Q: What does r²SCAN+rVV10 give for NiAl(110) on TiO2-ended SrTiO3(001) (cubic perovskite structure)?
A: The spacing is 2.05 Å.

Q: What does DFT-HSE06 give for N substituting for Ge or Si at the NiSi0.5Ge0.5(010)/Si0.5Ge0.5(001) interface (1.62×10¹⁴ per cm²) (remark: another sort of site lies lower; a lone dopant may differ; an idealized interface; the same calculation in r2SCAN failed its lab check)?
A: The electron barrier is 0.70 eV and the hole barrier is 0.22 eV.

Task: estimate the DFT-r2SCAN result for a Ti3Ir/a-ZrO2 stack (remark: a learned potential made the glass).
Answer: work function of the parted electrode 3.607 eV and unrelaxed work of separation 4.511 J/m²

Task: estimate the DFT-r2SCAN result for a Ti3Nb/a-ZrO2 stack (remark: a learned potential made the glass; this method failed a lab check: effective work function on HfO₂).
Answer: effective work function 3.786 eV

Task: estimate the DFT-r2SCAN result for Ta3La on amorphous HfSiO4 (remark: a learned potential made the glass; this method failed a lab check: effective work function on HfO₂).
Answer: effective work function 3.724 eV

Task: estimate the DFT-HSE06 result for Pt impurity on the Ni site at the interface between NiSi0.5Ge0.5(010) and Si0.5Ge0.5(001) (1.62×10¹⁴ per cm²) (remark: an idealized interface; the same calculation in r2SCAN failed its lab check).
Answer: electron barrier 0.71 eV and hole barrier 0.21 eV

Q: What does r²SCAN+rVV10 give for I4/mmm Mn3Ga(001) on P31c Si3N4(10-10)?
A: The shortest distance across is 1.91 Å and the interface dipole is -1.71 eV.

Task: estimate the DFT-r2SCAN result for W5Si3 on diamond(110).
Answer: interface energy 3.64 J/m²

Q: What does DFT-r2SCAN give for a substitutional B impurity (Ge or Si site) at the Si0.5Ge0.5-on-Si(110) interface (1.19×10¹⁴ per cm²) (remark: the alloy is an ordered stand-in)?
A: The energy relative to the main interface site (in place of Si, in the interior of Si) is 0.22 eV, the energy relative to the main interface site (in place of Si, in the fifth atomic layer of Si) is 0.20 eV, the energy relative to the main interface site (in place of Si, in the third atomic layer of Si) is 0.16 eV, the energy relative to the main interface site (in place of Si, in the first atomic layer of Si) is 0.04 eV, the energy relative to the main interface site (in place of Si, in the first atomic layer of Si0.5Ge0.5) is 0.02 eV and the energy relative to the main interface site (in place of Si, in the second atomic layer of Si0.5Ge0.5) is 0.00 eV.

Q: What does r²SCAN+rVV10 give for a film of ZrSiSe(001) [P4/nmm] on PbSb2O6(10-12) [P-31m] (remark: this method failed a lab check: work of separation)?
A: The work of separation is 0.80 J/m².

Task: estimate the HSE06 + SOC result for GaSb/In0.0625Al0.4375Ga0.5Sb on InAs(001).
Answer: electron barrier from the first layer into the second 0.322 eV, hole barrier from the first layer into the second 0.163 eV, calculated first layer's gap 0.610 eV and calculated second layer's gap 1.095 eV

Task: estimate the r²SCAN with HSE06 band edges result for WC on a GaN(10-10) substrate (remark: this method failed its lab check).
Answer: electron barrier 1.21 eV and hole barrier 1.94 eV

Q: What does r²SCAN+rVV10 give for a film of La(0001) [P63/mmc] on Li3N(10-10) [P6/mmm] (remark: this method failed a lab check: work of separation)?
A: The work of separation is 0.68 J/m².

Q: What does r²SCAN+rVV10 give for a film of SrTl(110) [Pm-3m] on Ag3PS4(100) [Pmn21] (remark: this method failed a lab check: work of separation)?
A: The work of separation is 1.28 J/m².

Q: What does r²SCAN+rVV10 with HSE06 band edges give for CaF2(111) [Fm-3m] on top of BaPdS2(010) [Cmcm]?
A: The valence offset (film less substrate) is -5.23 eV and the conduction offset (film less substrate) is 3.06 eV.

Task: estimate the r²SCAN+rVV10 result for a film of YZn(100) [Pm-3m] on Pb2ZrTiO6(110) [I4mm] [perovskite (100)] (remark: this method failed a lab check: work of separation).
Answer: work of separation 2.31 J/m²

Q: What does r²SCAN with HSE06 band edges give for PdCu3 on GaN(10-10) (remark: this method failed its lab check)?
A: The electron barrier is 1.55 eV and the hole barrier is 1.60 eV.

Task: estimate the r²SCAN with HSE06 band edges result for Pd5In3 on a BP(001) substrate (remark: this method failed its lab check).
Answer: electron barrier 1.40 eV and hole barrier 0.55 eV

Task: estimate the DFT-r2SCAN result for NbGe2 on a c-BN(001) substrate.
Answer: interface energy 4.31 J/m²

Task: estimate the DFT-r2SCAN result for crystalline Ti3ZrN4 on amorphous ZrO2 with 4.5 O/nm² between them (remark: a learned potential made the glass; this method failed its lab check).
Answer: effective work function 4.526 eV

Task: estimate the r²SCAN+rVV10 with HSE06 band edges result for Al5C3N(0001) [P63/mmc] on top of BaZnO2(10-10) [P3121].
Answer: valence offset (film less substrate) 1.35 eV and conduction offset (film less substrate) -0.33 eV

Q: What does r²SCAN+rVV10 give for a film of Si3N4(10-10) [P31c] on Ca3PN(110) [Pm-3m]?
A: The work of separation is 2.69 J/m², the shortest distance across is 1.65 Å and the interface dipole is 1.29 eV.

Task: estimate the r²SCAN+rVV10 with HSE06 band edges result for CdCl2(0001) [R-3m] on top of NaTmS2(0001) [R-3m] (remark: 4f levels left out).
Answer: valence offset (film less substrate) -4.36 eV and conduction offset (film less substrate) -2.67 eV

Q: What does r²SCAN+rVV10 give for Ir(001) on ZrO2(−111) (baddeleyite structure)?
A: The spacing is 1.53 Å.